Computed values

MeSO3H adsorbed on α-cristobalite SiO2(101) with 2.4 OSiMe3 and 2.4 OH per nm², molecularly adsorbed at 0.61 per nm²
functional: rev-vdW-DF2//r2SCAN+rVV10
remark: not checked against measurements; distant slab atoms move, so it may depend on the cell's size; one of several forms of this termination
binding energy to the surface (negative if bound): -0.73 eV